Simulation summary

At the PBEsol0+SOC level, Al$_2$In$_3$AsSb$_4$ (R3m) shows a theoretical E$_g$ (direct) of 0.661 eV.
At the DD-r²SCANH level, SnSc$_2$Si$_3$O$_{11}$ (P1) (same cell size and shape as Al$_2$SnSi$_3$O$_{11}$) shows a theoretical E$_g$ (direct) of 7.410 eV.
According to r²SCAN0, ScRbK$_2$I$_6$ (R3) (same cell size and shape as K$_2$RbYI$_6$) has a theoretical E$_g$ (direct) of 4.829 eV.
At the HSE level, RbLi2SbBr6 (R-3) shows a theoretical E$_g$ (direct) of 3.742 eV.
According to PBE0, AlInWO6 (P312) (+2% biaxial strain in the (10-10) plane) has a theoretical E$_g$ (direct) of 4.558 eV.
According to RS-DDH, CaPb$_4$Te$_5$ (I4/mmm) has a theoretical E$_g$ (direct) of 1.264 eV.
According to GGA-PBEsol, Al3GaC2O2 (Fmm2) (+1.6% uniaxial strain along [010]) has a theoretical E$_g$ (direct) of 1.283 eV.
According to GGA-PBEsol, HgGeF$_6$ (R$\bar{3}$) has a theoretical E$_g$ (direct) of 2.779 eV.
According to M06-SX, CdHg2S2Se (R3m) has a theoretical E$_g$ (direct) of 0.768 eV and a harmonic mean of the directional hole effective masses of 0.183 m_e.
According to DFT-LDA, IrSr$_2$H$_5$ (I4mm) has a theoretical E$_g$ (direct) of 0.643 eV.
According to HSE, PtCs$_2$F$_4$Cl$_2$ (I4/mmm) has a theoretical E$_g$ (direct) of 3.582 eV.
In the lab, unstrained Sb2Se3 (orthorhombic, Pnma) shows a smallest direct gap of 1.17 eV (298 K). At the HSE06+D3 level, orthorhombic Sb2Se3 (Pnma) (-2% biaxial strain in the (100) plane) shows a theoretical E$_g$ (direct) of 1.378 eV, a strain energy per atom of 5.010 meV per atom and a mean in-plane stress (negative in compression) of -1.437 GPa.
According to HSE06+D3(BJ), Cu$_2$SiO$_3$ (Cmc2$_1$) (+1.6% equibiaxial strain in (100)) has a theoretical E$_g$ (direct) of 2.716 eV, a strain energy per atom of 6.520 meV per atom and a mean in-plane stress (negative in compression) of 5.320 GPa.
At the HSE level, ZrMgN$_2$ (I4$_1$/amd) (-2% equibiaxial strain in (001)) shows a theoretical E$_g$ (direct) of 1.693 eV.
According to HSE, ScTl2InCl6 (R3) (+3% uniaxial strain along [1-100], other dimensions held) has a theoretical E$_g$ (direct) of 3.903 eV.
At the HSE level, Sc$_2$CuLiS$_4$ (I$\bar{4}$2m) (same cell size and shape as LiCuSc$_2$Se$_4$) shows a theoretical E$_g$ (direct) of 2.814 eV.